r2SCAN on r2SCAN+rVV10 geometries gives a surface N atom (bonded to 3 H and Al; donating an H bond to Cl, donating 2 H bonds to N; 0.1 Å below the adsorbate-free surface's top heavy atom) beside reacted HCl (split into Cl (with no bond to the surface) and H (on N)) on AlN(0001), with NH2 on three in four of the top Al atoms and NH3 on the rest (coverage 1.00 per nm²) (remark: the slab has an unscreened polarization field; other products may be lower) a Bader charge of N (ground state) of -1.57 e and a Bader charge of N (with the core hole, counting its charge) of -1.43 e.
r2SCAN meta-GGA gives F at the N position in GaN (gallium nitride) (charge 0, atom: N with 4 Ga at 1.91 to 1.97 Å, 3.4 Å from the defect) a Bader charge of N (ground state) of -1.60 e and a change in the Bader charge of N (from the perfect crystal) of 0.01 e.
r2SCAN on r2SCAN+rVV10 geometries gives an N atom (bonded to 2 C and Zr; one of 2 alike) of intact adsorbed Zr(NMe2)4 on (110) surface of molybdenum with a 2×1 superstructure of oxygen in threefold hollows at half-monolayer coverage (0.89 nm⁻² coverage) (remark: partly dissociated, with a bond stretched by over 18%) a Bader charge of N (ground state) of -1.29 e and a range of the initial-state N 1s shifts over the like atoms (highest less lowest) of 0.10 eV.
r2SCAN on r2SCAN+rVV10 geometries predicts that an N atom (bonded to 2 C and W, and to Al of the surface; one of 2 alike) of intact adsorbed W(NtBu)2(NMe2)2 on clean α-Al2O3(0001) surface (0.73 nm⁻² coverage) has a Bader charge of N (ground state) of -1.35 e, a Bader charge of N (with the core hole, counting its charge) of -1.27 e, an adsorbate's gain of Bader electrons with the core hole (which overstates the charge transfer) of 0.17 and a range of the initial-state N 1s shifts over the like atoms (highest less lowest) of 0.10 eV.
r2SCAN meta-GGA predicts that Ge at the Si position paired with a H interstitial in beta-Si3N4 [P63/m, no. 176] (charge -1, atom: N with 2 Si at 1.70 Å and 1 Ge at 2.03 Å, 1.8 Å from the defect) has a Bader charge of N (ground state) of -2.15 e and a change in the Bader charge of N (from the perfect crystal) of 0.18 e.
r2SCAN on r2SCAN+rVV10 geometries gives an N atom (bonded to H and 2 C; donating an H bond to N) of gaseous N,N'-dimethyl-2,4-pentanediimine (enamine) (Hnacnac) (isolated molecular species) a Bader charge of N (ground state) of -1.36 e and a Bader charge of N (with the core hole, counting its charge) of -1.26 e.
r2SCAN on r2SCAN+rVV10 geometries predicts that a surface N atom (bonded to Ta, and to C of the adsorbate; 1.6 Å above the adsorbate-free surface's top heavy atom) beside reacted CO (turned into CNO (with N from the slab, on Ta)) on bare cubic TaN(100), distorted (coverage 0.65 per nm²) (remark: the thin slab distorts; the surface is metastable, as it has a lower form; includes a rearrangement of the slab; other products may be lower) has a Bader charge of N (ground state) of -1.38 e and a Bader charge of N (with the core hole, counting its charge) of -1.19 e.
r2SCAN meta-GGA gives a vacancy of Si in Si2N2O [Cmc21] (charge 0, atom: N with 2 N at 1.30 to 1.33 Å, part of the defect) (remark: the vacancy's electrons may be shared out unevenly) a Bader charge of N (ground state) of 0.02 e and a change in the Bader charge of N (from the perfect crystal) of 2.33 e.
r2SCAN on r2SCAN+rVV10 geometries gives an N atom (in C5H9N2, which has no bond to the surface; bonded to 3 C; one of 2 alike) of reacted 1,3-dimethylimidazol-2-ylidene (turned into C5H9N2 (with H from the slab, with no bond to the surface)) on (2×1)-reconstructed Si(100) surface with one Si–OH and one Si–H per dimer, all Si–OH on the same side of the row (0.85 nm⁻² coverage) (remark: other products may be lower; less sure, as electrons probably drifted into a level that the hole pulls down) a Bader charge of N (with the core hole, counting its charge) of -1.21 e and an adsorbate's gain of Bader electrons with the core hole (which overstates the charge transfer) of 0.15.
r2SCAN meta-GGA predicts that a H interstitial paired with a N interstitial in monoclinic HfO2 [P21/c, no. 14] (charge +2, atom: N with 1 H at 1.03 Å, 2 O at 1.44 to 1.45 Å and 3 Hf at 2.45 to 2.93 Å, part of the defect) has a Bader charge of N (ground state) of -0.17 e.
r2SCAN on r2SCAN+rVV10 geometries predicts that an N atom (bonded to 2 C and Al, and to Ru of the surface; one of 3 alike) of intact adsorbed Al(NMe2)3 on adsorbate-free Ru(0001) (0.99 nm⁻² coverage) has a Bader charge of N (ground state) of -1.39 e, a Bader charge of N (with the core hole, counting its charge) of -1.27 e and an adsorbate's gain of Bader electrons with the core hole (which overstates the charge transfer) of 0.60.
r2SCAN on r2SCAN+rVV10 geometries predicts that an N atom (in C6H21HfN3O4Ta; bonded to 2 C and Hf; one of 3 alike) of the adsorbed product of the step Ta-O-H* + Hf(NMe2)4 → Ta-O-Hf(NMe2)3* + HNMe2 (earlier: TaCl5 binds at O-H and loses Cl as HCl, then H2O replaces the grafted group's Cl with OH, releasing HCl (four times)) on α-cristobalite SiO2(101) with 4.9 Q³ silanols/nm² (0.61 nm⁻² coverage) (remark: the product may have lower forms) has a Bader charge of N (ground state) of -1.31 e, a Bader charge of N (with the core hole, counting its charge) of -1.19 e, an adsorbate's gain of Bader electrons with the core hole (which overstates the charge transfer) of 0.07 and a range of the initial-state N 1s shifts over the like atoms (highest less lowest) of 0.09 eV.
r2SCAN meta-GGA predicts that an additional N atom in a-Ta36Si14N50 (in one cell, at the highest saddle of the easiest endless path, with nearby atoms Si 1.66, Ta 2.03, Ta 2.05 Å away) (remark: a learned potential made the glass) has a Bader charge of N of -1.83 e, a rough partial volume of N of 13.5 Å³ and a largest displacement of a host atom (one of Si) of 0.64 Å.
r2SCAN on r2SCAN+rVV10 geometries gives an N atom (bonded to 3 C and Al) of intact adsorbed AlH3(NMe3) on clean (110) surface of RuAl (1.00 nm⁻² coverage) (remark: partly dissociated, with a bond stretched by over 18%; the hole is probably overscreened in this small cell) a Bader charge of N (with the core hole, counting its charge) of -1.20 e and an adsorbate's gain of Bader electrons with the core hole (which overstates the charge transfer) of 0.39.